1. initially bare Al(100), then modified (added F: 0.8 per nm²), recoil ejection of AlF from the surface, kick along the outward normal to the group AlF as a whole with ligands that it shared with its neighbours, which has 8 Al-Al and 1 F-Al bonds to the surface and whose Al lies 1.16 Å below the highest atom, 1.27 nm² cell at 0 K, one trajectory after a recoil of 3.124 eV: r2SCAN molecular dynamics maximum retarding force on the recoiling AlF fragment 1.28 eV/Å, AlF rise at max. force 0.45 Å, angle between the AlF velocity and the surface normal at the moment of escape 7 degrees, in-plane centre-of-mass kinetic energy of the AlF group as it comes free 0.00 eV, ro-vibrational KE of AlF upon detachment from the surface 0.38 eV, slab kinetic energy as AlF clears the surface 0.20 eV